Calculated properties

With r²SCAN, we obtain for a free-standing 4.1 nm thick (001) film of TaAs (space group I41md) (28 atomic layers, unlike faces with the top one Ta-terminated, 300 K, current along the more conductive in-plane <100> axis, by projection on atomic spheres) (remark: the relaxation wasn't fully converged; magnetic here, unlike the bulk, perhaps spuriously; its moments are unsure) a fraction of the ballistic conductance carried by surface states (more than 75% of their weight within 5 Å of the surface) of 34 %.

With r2SCAN+rVV10, we obtain for the band of the free N-H stretch of hydrogen-bonded NH2 bonded to Hf and Si (the lower in wavenumber of 2 such; one mode per cell) at the reacting site after the step N-HfCl(NH2)2* + NH3 → N-Hf(NH2)3* + HCl (earlier: HfCl4 binds at N-H and loses Cl as HCl, then NH3 replaces the grafted group's Cl with NH2, releasing HCl (twice)) on (0001)-oriented β-Si$_3$N$_4$ with 6.0 NH$_2$ and 6.0 NH surface species per nm² (1.5 nm² cell) (remark: the product may have lower forms) a bond length averaged over the stretching bonds of 1.018 angstrom and a Cartesian interatomic force constant along the bond of 39.4 eV/Å².

Calculations on a (100) slab in vacuum with 6 cation layers cleaved from bulk α-PbO$_2$-type GeO$_2$ (space group Pbcn) (indexed on a 4.3 × 5.3 × 4.8 Å cell, with 1 H2O taken up on each face per 25 Å² cell) with r2SCAN+rVV10 (remark: this method missed its lab check) yield an E$_{surf}$ (mean of both faces, relative to the crystal and free H2O at 0 K) of 0.69 J/m² and an E$_{ads}$ per H$_2$O on the clean slab (negative if exothermic) of -2.233 eV.

Calculations on an In atom (with a share of the trapped electrons; neighbours O at 2.16, 2.19 and 2.21 Å; nearest metal Zn at 2.59 Å; 1.94 Å from the defect) at an O vacancy with one H 3.5 Å away (charge -1; as H on metal; the missing O was bonded to 1 In, 1 Ga and 1 Zn; the metals nearest to the vacant site are Zn at 1.7 Å, In at 1.9 Å, In at 2.4 Å, Zn at 3.3 Å and In at 3.4 Å) in amorphous In-Ga-Zn oxide (In:Ga:Zn = 2:1:2) with r2SCAN ΔSCF (remark: not checked against measurements; a learned potential made the glass; it may ionize in a larger cell; metals trap two of the electrons, and in HSE06 such forms are almost never as stable as charge +1; without the cell's charged background, about 0.2 eV higher per unit of positive charge) yield an indium 3d core-level binding energy minus its mean value in the film without defects of -0.37 eV.

With r²SCAN, we obtain for a Zn-on-Cu substitution neighboring a Na-on-Cu substitution in Cu$_2$O (space group Pn-3m) (in its lowest form at each charge) (remark: not checked against measurements) a ΔV$_{rel}$ (q = +1, E$_F$ = E$_V$) of 9.4 Å³, a relaxation volume in charge state +1 with the Fermi level at the conduction band minimum of 12.3 Å³, a lowest (most negative or least positive) strain derivative of the formation energy among defect orientations, (001) biaxial tension, charge state +1, Fermi level at the valence band maximum of -22 meV/%, a (dE_f/dε_∥)_max over orientations, (001) biaxial strain, tension positive, q = +1, E$_F$ = E$_{VBM}$ of -13 meV/%, a strain derivative of the defect formation energy for uniaxial stress along [110] (tensile strain positive), charge state +1, E$_F$ at the VBM, minimum over defect orientations of -19 meV/% and a strain coefficient of the formation energy (tension positive) for uniaxial loading along [110] with free lateral relaxation, most positive over orientations, charge +1, Fermi level at E$_V$ of 13 meV/%.

With r2SCAN+rVV10, we obtain for ZrO$_2$ + 6.25 at.% Ba + 12.5 at.% Nb (cation basis), orthorhombic Pbca, antipolar (stress-free, one quasi-random Zr26Nb4Ba2O64 cell) a mean net Bader charge of Nb of 2.86 e, a mean net Bader charge of Zr of 2.68 e, a mean net Bader charge of Ba of 1.54 e and a mean net Bader charge of O of -1.32 e.

Calculations on a Zr-on-Ga substitution neighboring a Fe-on-Ga substitution in monoclinic Ga$_2$O$_3$ (charge +1, spin 5/2, on the Ga site with 6 O at a mean 2.00 Å and the Ga site with 6 O at a mean 2.00 Å, about C1 symmetry, nucleus: O with 2 Ga at 1.84 to 1.95 Å and 1 Fe at 1.92 Å, 1.92 Å from the atom with the most spin) with r2SCAN on HSE06 geometries (remark: in a test radical the isotropic part was over 25% off the all-electron value) yield a ¹⁷O isotropic hyperfine coupling constant of -16.4 MHz and an anisotropic ¹⁷O hyperfine coupling constant b (A∥ = a + 2b) of -2.60 MHz.

With HSE06-D3(BJ)//r2SCAN+rVV10, we obtain for the reaction In(CH3)3(g) → In(CH3)2* + CH3* (dissociative adsorption; In(CH3)2 goes to the As atom and CH3 to the In atom) at two bonded surface atoms (bare In and bare As) on clean InAs(110) (1.57 nm² cell) (remark: not checked against measurements) an energy of adsorption before reaction, with negative values for bound states of -1.39 eV and an energy of the product relative to the separated reactants of -1.72 eV.

With r2SCAN+rVV10, we obtain for the band of the torsion of CH3 bonded to N (mixed with the skeletal bend at Hf bonded to three N and Si; rock of CH3 bonded to N; 4 modes per cell) at the reacting site after the step Si-H* + Hf(NMe2)4 → Si-Hf(NMe2)3* + HNMe2 on H-terminated 4H-SiC(0001) (one H per surface Si atom) (1.0 nm² cell) (remark: the product may have lower forms) a ν̃_harm of the band's lowest-wavenumber component of 334 cm-1, a harmonic wave number of the uppermost mode in the band of 361 cm-1, an ω$_{harm}$ for an E-field along the surface normal of 350 cm-1 and a harmonic frequency for in-plane polarization of 360 cm-1.

With rev-vdW-DF2 on r2SCAN+rVV10 geometries, we obtain for single Ti atom on suspended pristine single-layer 1H-WSe$_2$, 2% biaxial tension applied (remark: not checked against measurements; assumes that the spin changes freely; at its deepest site the atom has taken the place of one W, which it pushed off) a penetration barrier through the sheet from the most stable site of 1.52 eV.

With ωB97M-V/SMD//B3LYP-D4, we obtain for Si-Si scission by OH⁻(aq) (Si model cluster: SiF$_3$-SiH(SiH$_3$)$_2$) (3 further explicit waters, etchant at 1 mol/L, associative path) (remark: this method missed its lab check; no saddle was found, so a constrained structure stands in for it) an E$_{elec}$ rel. to isolated reactants (TS1, Si-O formation/H transfer) of -31.3 kJ/mol.

With PBEsol, we obtain for adsorbed atomic P on the (0001) surface of Ru (space group P63/mmc) (unreconstructed, with the A step (close-packed, with a square microfacet), on the vicinal (01-19) surface with terraces 10.5 Å wide on average, between A and B steps in turn, one P per 8.1 Å of step, with P at the step, bonded to 2 Ru of the step's foot, 2 Ru of the step's edge and 1 Ru of the terrace) (remark: not checked against measurements) an E − E(most stable terrace site) of -0.85 eV.

With rev-vdW-DF2//r2SCAN+rVV10, we obtain for the etch step H2O2(g) → H2O (near the surface, with no covalent bond to it) + O (on the site's own Si and its neighbour Si), with the surface's Si-Si (the named bond) parted (the first reaction of H2O2 near the Si-Si chain bond of (*Si)(*SiH)2Si(OH)) on hydrogen-terminated silicon (110) with one Si-H bond per top-layer atom (1.25 nm² cell) (remark: not checked against measurements) an energy change on adsorption of the intact reactant (negative if bound) of -0.37 eV and an E(product) − E(separated reactants) of -4.77 eV.

Calculations on Hf diffusing by the vacancy mechanism in Al$_2$Pt (space group Fm-3m) (on Al's site, paired with a vacancy of Al) with RPBE on r2SCAN geometries (remark: the same calculation in r2SCAN missed its lab check) yield an E$_a$ for diffusion at constant c$_v$ of 0.78 eV.

Calculations on the etch step (*Si)2(*SiCl)GeCl + HCl(g) → (*Si)(*SiCl)GeCl2 + *SiH (HCl breaking the Ge-Si back bond) on dimerized Si$_{0.5}$Ge$_{0.5}$(100)-(2×1) with all dimer atoms singly capped by chlorine (at the Ge that starts bonded to Cl at 2.16, Si at 2.40, Si at 2.41 and Si at 2.46 Å, whose 2.41 Å bond breaks, 1.22 nm² cell) with r2SCAN+rVV10 (remark: this method missed its lab check on barriers; a lower path may exist; one random arrangement of the alloy) yield an activation energy E$_a$ with respect to the adsorbed reactant state of 1.90 eV, a transition state energy E$_{TS}$ referenced to the free reactants of 1.73 eV, a reverse barrier of 1.46 eV and an effective barrier (largest energy rise from an earlier to a later state along the pathway) of 1.90 eV.

With HSE06 on r2SCAN geometries, we obtain for an H atom (neighbours Zn at 1.79 Å (which has 3 O), In at 1.90 Å (5 O); nearest O at 2.48 and 2.63 Å) at an O vacancy holding one H (charge -1; as H on metal; the missing O was bonded to 1 In, 1 Ga and 1 Zn; nearest metals Ga at 1.5 Å, In at 1.8 Å, Zn at 2.3 Å, In at 3.4 Å and Ga at 3.6 Å) in amorphous In-Ga-Zn-O (In:Ga:Zn = 1:4:1) (remark: such values missed their lab check, which had only other elements; a learned potential made the glass; metals trap two of the electrons, and in HSE06 such forms are almost never as stable as charge +1) a ²H C_Q of 0.038 MHz and an asymmetry parameter of the nuclear quadrupole interaction of 0.81.

Calculations on Er:Hf$_{0.5}$Zr$_{0.5}$O$_2$ in the antipolar Pbca phase, 6.25 cation% Er, with compensating V_O on 1.56% of O sites (clamped to the polar phase's (111) plane at 0% biaxial strain, in its own lowest orientation, one quasi-random Hf15Zr15Er2O63 cell) with HSE06 on r2SCAN+rVV10 geometries (remark: not checked against measurements; 4f levels left out) yield a calculated electronic band gap (counting any defect levels) of 5.05 eV.

With TASK on r2SCAN geometries, we obtain for heavily Ca-doped GaN (P6₃mc) at a doping level of 6.1×10²⁰ cm⁻³ (1.39% of Ga replaced) (periodic array of neutral dopants, at the undoped r2SCAN lattice, no spin-orbit coupling) (remark: not checked against measurements; its carriers are neither clearly free nor bound; the valence band edge is ill-defined) a ΔE$_{VBM}$ (doped − undoped, lowest sublevel, minority spin) of -0.090 eV, a minority-spin spectral weight of the lowest level of the split valence band edge of 30 %, a ΔE$_{VBM}$ (doped − undoped, 2nd-lowest sublevel, minority spin) of 0.075 eV and a minority-spin spectral weight carried by the second-lowest level arising from the splitting of the valence band maximum (VBM) of 66 %.

Calculations on thermal ALD of HfSi on Si-terminated HfSi(210) (axes b < c < a) from Hf(CH3)2Cp2, then SiH4, then H2 (doses: 10 Pa for 2 s then 100 Pa for 10 s then 100 Pa for 10 s, with 5 s purges) with a mean-field microkinetic model on optB88-vdW//rev-vdW-DF2 (worse than guessing on published processes) (remark: this model missed its lab check; the model has no sink for the precursor's carbon, so any that stays limits growth; self-limited growth, off the film's composition, with solid SiC favoured) yield a net GPC (Hf, 400 °C) of 0.28 atoms/nm² and a net GPC (Si, 400 °C) of 0.53 atoms/nm².

Calculations on an ordered monolayer of the sulfonic acid C12H26O3S (R-SO3H → RSO3* + ½ H2, R = dodecyl) on (110) face of bare tantalum (3.72 molecules per nm², 2 per cell) with BEEF-vdW on rev-vdW-DF2 geometries (remark: this kind of calculation missed its lab check; such changes were mostly too negative) yield a ΔΦ of -2.66 eV.

Calculations on a Mn-on-Hf substitution in ZrHfO$_4$ (space group Pc) (polar orthorhombic phase, Hf and Zr in alternate (001) planes, charge -2, spin 5/2, about C1 symmetry, nucleus: O with 1 Hf at 2.08 Å, 2 Zr at 2.11 to 2.20 Å and 1 Mn at 2.34 Å, 2.34 Å from the atom with the most spin) with r2SCAN on HSE06 geometries (remark: in a test radical the isotropic part was over 25% off the all-electron value) yield a ¹⁷O isotropic hyperfine coupling constant of -6.87 MHz and an anisotropic ¹⁷O hyperfine coupling constant b (A∥ = a + 2b) of -1.27 MHz.

Calculations on polar orthorhombic (Pca21) Hf0.5Zr0.5O2 with Ti on 12.5% of the cation sites ((111) film at +2% biaxial strain, one quasi-random Hf14Zr14Ti4O64 cell, single domain, axis 1 the long one and 3 along the polarization as counted from fluorite) with r²SCAN (remark: not checked against measurements) yield an e33 of -3.56 C m⁻², an e31 of -5.46 C m⁻², an e32 of -3.48 C m⁻², an e15 of -0.64 C m⁻² and an e24 of 0.57 C m⁻².

With r²SCAN, we obtain for an H atom (neighbours Zn at 1.62 Å (which has 3 O), In at 1.90 Å (5 O); nearest O at 2.72 and 2.77 Å) at an O vacancy holding one H (charge +1; as H on metal; the missing O was bonded to 2 In and 1 Zn; nearest metals Zn at 1.9 Å, In at 2.2 Å, In at 2.6 Å, Zn at 2.7 Å and In at 3.3 Å) in amorphous indium-zinc oxide (5:1 In:Zn) (remark: such values missed their lab check, which had only other elements; a learned potential made the glass; includes a lasting rearrangement of the glass) a ²H C_Q of 0.068 MHz and an asymmetry parameter of the nuclear quadrupole interaction of 0.36.

Calculations on the Si-N bond-breaking step in wet etching of SiCN (modeled by the SiF$_3$-NHCH$_3$ cluster) by liquid water (3 further explicit waters, in pure water, associative path) with PBE0-D3(BJ)/SMD//B3LYP-D4 (remark: this method missed its lab check; ωB97M-V's Si-N barriers are far below those from measured etch rates) yield an overall free-energy barrier ΔG‡ (25 °C, largest climb from the reactants or any earlier minimum) of 49.9 kJ/mol and a log₁₀(k$_{TST}$/s⁻¹) per bond (pure H₂O, 25 °C) of 4.1.